Calculated properties

CdZnGa4O8 [F-43m], -3.6% biaxial strain in the (110) plane, other dimensions held; PBEsol; calculated smallest direct gap 2.336 eV
1T-CrSe2, +3% uniaxial strain along [11-20]; PBEsol; magnetic moment 0.75 μB per atom
CuGe2SnO5 [#156]; rev-vdW-DF2; lattice constant a 3.173 Å; lattice constant c 15.23 Å; density 5.096 g/cm³; mean distance to the nearest neighbour 2.021 Å
LuTlPI [R3m], -3.6% biaxial strain in the (0001) plane; PBE+D3; calculated band gap 1.77 eV
1T-PtSe2 [P-3m1], -3% uniaxial strain along [1-100]; optB88-vdW (remark: doubtful: it relaxed to a cell whose proportions differ from the given one's by over 8%; without LO-TO splitting); highest zone-center phonon 219 cm⁻¹
Ga6AsSb5 [#8], -1% biaxial strain in the (001) plane; PET-MAD-S 1.6 (machine-learned potential); energy relative to the unstrained cell 1.989 meV/atom; mean in-plane stress, positive in tension -1.158 GPa
Ca4PBiO [#107]; PBE (remark: without LO-TO splitting); highest zone-center phonon 353 cm⁻¹
GeSi5N8 [#6], +2.25% biaxial strain in the (001) plane; GFN1-xTB (tight binding); volume 11.9 Å³ per atom
CaMg3O8 [R-3]; r2SCAN (remark: doubtful: it includes the strain energy of another functional's geometry); formation energy -1.97 eV per atom
NbZrCN [P4/mmm], -0.5% uniaxial strain along [100]; PBEsol; lattice constant c 4.537 Å; density 7.685 g/cm³; mean distance to the nearest neighbour 2.237 Å; shortest distance from Nb to its first shell of neighbours 2.237 Å; longest distance from Nb to its first shell of neighbours 2.269 Å; mean transverse strain 0.132 %
AlGa5P6 [Cm], +1% biaxial strain in the (100) plane; GFN1-xTB (tight binding); volume 22.6 Å³ per atom
Pb2TiNbO6 [P4/mmm], at 20 GPa; PBE; lattice constant a 5.512 Å; lattice constant c 3.919 Å; density 9.081 g/cm³; mean distance to the nearest neighbour 2.105 Å; shortest distance from Pb to its first shell of neighbours 2.756 Å; longest distance from Pb to its first shell of neighbours 2.764 Å